At the rev-vdW-DF2 level, the band of the bend of OH bonded to Ta (mixed with the torsion of OH bonded to Ta; Ta-O stretch of OH bonded to Ta; the highest in wavenumber of 3 such; one mode per cell) at the reacting site before the step Ta-O-H* + HfCl4 → Ta-O-HfCl3* + HCl (earlier: TaCl5 binds at O-H and loses Cl as HCl, then H2O replaces the grafted group's Cl with OH, releasing HCl (four times)) on α-cristobalite SiO2(101) with 4.9 single silanols per nm² (1.6 nm² cell) (remark: not checked against measurements) shows an IIR per cell (E ⊥ surface) of 0.1 km/mol. At the GGA-PBEsol level, the band of the twist of NH2 bonded to Hf and Si (mixed with the wag of NH2 bonded to Hf and Si; 2 modes per cell) at the reacting site before the step N-H* + N-HfCl3* → (N)2HfCl2* + HCl (earlier: HfCl4 binds at N-H and loses Cl as HCl) on β-Si3N4(0001) with 6.0 NH2 and 6.0 NH per nm² (1.5 nm² cell) (remark: not checked against measurements; rough, from few k-points) shows an IR band intensity per simulation cell (sum over both field directions parallel to the surface) of 230 km/mol. According to r2SCAN+rVV10, the band of the skeletal bend at N bonded to two C and two Ru (mixed with the rock of CH3 bonded to N; the higher in wavenumber of 2 such; one mode per cell) at the reacting site before the step SiMe3* → SiMe2* + Me* (earlier: SiMe3(NMe2) dissociates at its bond to NMe2) on bare Ru(0001) (1.0 nm² cell) (remark: not checked against measurements) has an IIR per cell (E ⊥ surface) of 0.0 km/mol. At the r2SCAN+rVV10 level, the band of the O-H stretch of OH bonded to Al (one mode per cell) at the reacting site before the step O-H* + SiMe3(NMe2) → O-SiMe3* + HNMe2 on hydroxylated α-Al2O3(1-102), with 4.1 terminal OH and 4.1 bridging OH per nm² (1.2 nm² cell) (remark: not checked against measurements) shows an IIR per cell (E ⊥ surface) of 16 km/mol. According to r2SCAN+rVV10, the band of the C-C stretch of CH3 bonded to C (the lower in wavenumber of 2 such; 2 modes per cell) at the reacting site before the step O-SiH2(NEt2)* + H2O → O-SiH2(OH)* + HNEt2 (earlier: SiH2(NEt2)2 binds at O-H and loses NEt2 as HNEt2) on InGaZnO₄ (amorphous, surface OH: 6.9 nm⁻²) (lateral cell size 1.2 nm²) (remark: not checked against measurements; one small patch, and a learned potential made the glass) has an IIR per cell (E ⊥ surface) of 20 km/mol. According to r2SCAN+rVV10, the band of the Mo-O stretch of O bonded to Hf and Mo (one mode per cell) at the reacting site after the step O-MoO2Cl* + H2O → O-MoO2(OH)* + HCl (earlier: MoO2Cl2 binds at O-H and loses Cl as HCl) on hydroxylated (1̄11)-oriented monoclinic HfO₂ surface with 2.3 × 10¹⁴ terminal and 2.3 × 10¹⁴ bridging OH per cm² (lateral cell size 1.3 nm²) (remark: not checked against measurements; the product may have lower forms) has an IIR per cell (E ⊥ surface) of 22 km/mol. According to r2SCAN+rVV10, the band of the in-plane vibration of H bonded to three Mo (mixed with the up-and-down vibration of H bonded to three Mo; 2 modes per cell) at the reacting site before the step Me* + H* → CH4 (earlier: CH4 dissociates at a bond to H) on bare Mo(110) surface (lateral cell size 1.1 nm²) (remark: not checked against measurements) has an IIR per cell (E ⊥ surface) of 0.6 km/mol. At the rev-vdW-DF2 level, the band of the Si-Cl stretch of Cl bonded to Si (2 modes per cell) at the reacting site after the step SiH2Cl2(g) → SiH2Cl* + Cl* (at two neighbouring top atoms (bare Si and bare Si)) on otherwise H-passivated (111) surface of Si (lateral cell size 1.2 nm²) (remark: not checked against measurements; the product may have lower forms) shows an IIR per cell (E ⊥ surface) of 26 km/mol.